DFT results

CH$_{2}$* → CH* + H* (MnP-type RhSi(011), b < a < c, Si-terminated, precovered with 12.6 Si nm⁻²), 1.58 nm² cell by harmonic transition-state theory on r2SCAN+rVV10//rev-vdW-DF2 (remark: the same calculation in rev-vdW-DF2 missed its lab check on clean surfaces' barriers; the search may have missed a lower arrangement of the layer) -> log10(k$_{f}$/s⁻¹) at 200 °C -1.1, log10(k$_{f}$/s⁻¹) at 300 °C 1.4, log10(k$_{f}$/s⁻¹) at 400 °C 3.2, log10 of the reverse reaction rate per site in s⁻¹ at unit coverages and 300 °C -4.1
bixbyite indium(III) oxide, point defect Ir$_{\mathrm{In}}$, on the In site with 6 O neighbours at a mean 2.18 Å, net spin 2 μB at charge +2 and 1 μB at charge +1 by DD-r2SCAN (remark: the host also self-traps holes; such values missed their lab check) -> vertical emission energy for recombination of a valence band hole with the defect in charge state +1 0.82 eV, vertical absorption energy for exciting a valence band electron to the defect at charge +2 2.44 eV
amorphous indium gallium zinc oxide with an atomic ratio of In:Ga:Zn = 2:1:3, H atom (of a hydroxyl; nearest O at 0.975 and 2.00 Å; its O has In at 2.16 Å (which has 6 O), In at 2.20 Å (6 O), In at 2.36 Å (6 O)) at interstitial H (charge +1; as a hydroxyl; nearest metals In at 2.5 Å, Zn at 2.6 Å, In at 2.6 Å, Zn at 2.7 Å and Zn at 2.8 Å) by LAK on r2SCAN geometries (remark: such values missed their lab check, which had only other elements; a learned potential made the glass) -> quadrupolar coupling C_Q(²H) 0.266 MHz, η$_{Q}$ 0.05
rutile (titanium dioxide), F$_{\mathrm{O}}$–F$_{\mathrm{O}}$ pair, charge 0, spin 1, about C2 symmetry, nucleus: O with 3 Ti at 1.87 to 2.03 Å, 2.03 Å from the atom with the most spin, mean of 2 alike by HSE06 (remark: the sign means little, as η is near 1) -> nuclear quadrupole coupling constant of ¹⁷O 1.30 MHz, quadrupolar asymmetry parameter η$_{Q}$ 0.95
a 3-atom Zn cluster on Ru(0001), with a full layer of H in fcc hollows, unreacted with the surface by r2SCAN+rVV10 (remark: this method missed its lab check) -> energy of the non-flat (heaped or upright) geometry referenced to the flat-lying geometry 0.45 eV
monoclinic HfO2 (P21/c), Ti on Hf's site next to interstitial Li, in its lowest form at each charge by HSE06 (remark: the supercell may bias an open shell's anisotropy; not checked against measurements) -> change in formation energy per unit tensile biaxial strain in the (001) plane for charge state -1 with the Fermi level at the valence band maximum -88 meV/%, strain derivative of the defect formation energy under uniaxial tension along [100], charge state -1, Fermi level at the VBM -79 meV/%
Si–N bond cleavage in SiF$_{3}$-N(CH$_{3}$)SiH$_{3}$ (a cluster model of SiCN) by HF in aqueous solution, 3 further explicit waters, etchant at 1 mol/L, associative path by LC-ωPBE-D3(BJ)/SMD//B3LYP-D4 (remark: this method missed its lab check; in ωB97M-V/SMD it lies below a neighboring minimum, so is no barrier from that side) -> relative Gibbs energy of TS2 (hydrogen transfer, 25 °C, separated reactants as zero) 8.2 kJ/mol
the reaction CH3CCH* → CH3CC* + H* on Si/Ti-terminated Ti5Si3(0001) by RPBE//rev-vdW-DF2 (remark: not checked against measurements; the program warned about an electronic state) -> ΔE$_{rxn}$ (species adsorbed separately) -0.52 eV